Calculated properties

When an H atom (of a hydroxyl; nearest O at 0.985 and 1.80 Å; its O has Zn at 1.93 Å (which has 4 O), Zn at 1.96 Å (4 O)) at interstitial H (charge -1; as a hydroxyl; nearest metals Zn at 2.4 Å, In at 2.5 Å, Zn at 2.6 Å, Zn at 3.0 Å and In at 3.0 Å) in amorphous In-Ga-Zn-O (In:Ga:Zn = 2:1:2) is calculated with r2SCAN (remark: such values missed their lab check, which had only other elements; a learned potential made the glass; it may ionize in a larger cell; metals trap two of the electrons, and in HSE06 such forms are almost never as stable as charge +1; includes a lasting rearrangement of the glass), the ²H NMR quadrupolar coupling parameter C_Q is 0.232 MHz and the η_Q is 0.06.
We ran ωB97M-V/C-PCM//B3LYP-D4 on the silicon nitride wet-etch step in which aqueous H3O⁺ breaks the Si-N bond of the model cluster Si(NH2)2(OH)-NHSiH3 by acid hydrolysis (microsolvated with 1 extra H2O, 1 mol·L⁻¹ etchant, associative (via adduct)) (remark: this method missed its lab check; with so few waters the separated reactants lie too high, so the etchant seems too reactive) and found that its reactant-complex free energy at 25 °C, referenced to the free reactants is -54.3 kJ mol⁻¹, its ΔG_TS1 relative to the sum of the isolated reactants (Si–O bond making, T = 25 °C) is -40.9 kJ mol⁻¹, its relative free energy ΔG of the adduct IM1 at 25 °C (separated reactants taken as zero) is -42.7 kJ mol⁻¹, its Gibbs free energy change from the isolated reactants to the second transition state (involving 2 H transfers) at 25 °C is -14.9 kJ mol⁻¹, its relative free energy at 25 °C of the adduct formed as the second intermediate, with the sum of the isolated reactants set to zero is -107.6 kJ mol⁻¹ and its Gibbs free energy change at 25 °C from the separated reactants to the third transition state (2 H transfers) is -4.8 kJ mol⁻¹.
When Si-F hydrolysis (aq., HF-assisted, Si(SiH3)3-F cluster for post-halogen-etch Si) (3 additional explicit water molecules, 1 M etchant, associative mechanism) is calculated with DLPNO-CCSD(T)/CBS//B3LYP-D4 plus ωB97M-V/SMD solvation (remark: this method missed its lab check), the ΔG(separated reactants → product complex) at 25 °C is 44.8 kJ mol⁻¹.
We ran r2SCAN ΔSCF on r2SCAN+rVV10 geometries on a surface Mg atom (bonded to 5 O, and to F of the adsorbate; 1.1 Å below the adsorbate-free surface's top heavy atom; one of 3 alike) beside reacted CF2 (split into CHFO (with OH from the slab, with no bond to the surface) and F (on Mg)) on MgO(111) after surface hydroxylation, with 13.1 OH/nm² in bridging positions (adsorption density 1.09 nm⁻²) (remark: its lab check passed, but had no case like this; other products may be lower) and found that its ΔE_B(Mg 2p3/2) relative to the substrate line is 0.38 eV, its initial-state term of ΔE_B(Mg 2p3/2) relative to the substrate line is 0.16 eV and its final-state contribution to the Mg 2p3/2 core-level shift relative to the substrate peak is 0.22 eV.
When W/Nb(100) (single adatom) is calculated with PBEsol (remark: the same calculation in r2SCAN+rVV10 missed its lab check on barriers), the E_a for hopping along the fast-diffusion direction is 1.395 eV and the exchange diffusion barrier with a surface atom is 1.836 eV.
We ran r2SCAN+rVV10//rev-vdW-DF2 on cleavage of Si3H8* into SiH3SiH2SiH2* + H* on a NiSi2(111) slab terminated by Si and pre-covered by 1.7 PF3 per nm² (surface cell area 1.15 nm²) (remark: not checked against measurements; an adsorbed state may be short-lived) and found that its reaction energy relative to isolated adsorbed species, without coadsorbate interactions is -0.94 eV.
When a Cl-for-Te substitution in zinc-blende cadmium telluride (charge +1, atom: Cd with 3 Te at 2.80 Å and 1 Cl at 2.95 Å, 3.0 Å from the defect) is calculated with r2SCAN ΔSCF (remark: such values missed their lab check, which had only other elements), the Cd 3d binding energy shift with respect to the pristine bulk is 0.58 eV, the initial-state component of the cadmium 3d XPS chemical shift, referenced to the defect-free host is 0.47 eV and the ΔE_B(Cd 3d) due to final-state effects (vs. the pristine host) is 0.11 eV.
When Hf substituting for W in amorphous W4N (mean value over the sites sampled) is calculated with RPBE on r2SCAN geometries (remark: not checked against measurements; a learned potential made the glass), the substitution energy relative to bulk Hf and bulk W is -0.28 eV.